Computed values

* LaY3O4Br2I2 (space group I4mm): SevenNet-l3i5+D3(BJ) (machine-learned potential) enthalpy of formation -3.0 eV per atom
* CuTi<sub>2</sub>Ge (space group P4/mmm): PBEsol (remark: without LO-TO splitting) top zone-centre optical mode 327 cm-1
* In<sub>2</sub>Rh<sub>4</sub>NbTa<sub>3</sub> (space group Amm2), ε<sub>biax</sub> = -0.8% in the (010) plane: r2SCAN cell volume per atom 17 Å³/atom
* NaScSeTe (space group R3m): revPBE0 cell volume per atom 26 Å³/atom
* VCu<sub>3</sub>Se<sub>3</sub>Te (space group R3m): PET-OMAD-S+D3(BJ) (machine-learned potential) (remark: without LO-TO splitting) top zone-centre optical mode 337 cm-1
* Nb<sub>2</sub>WSi<sub>2</sub> (space group P4/mbm): SOGGA11 enthalpy of formation -0.4 eV per atom
* Zr<sub>4</sub>CN (space group I-4m2): PBEsol density of states within about 0.2 eV of the Fermi energy 0.561 states/eV per atom, Voigt–Reuss–Hill shear modulus 94.62 GPa, Hill-averaged Young's modulus 236.8 GPa, C<sub>11</sub> 332.9 GPa, C<sub>12</sub> 92.64 GPa, C<sub>13</sub> 85.58 GPa
* SrCa4CdSe6 (space group C2/m): PBEsol cell volume per atom 26 Å³/atom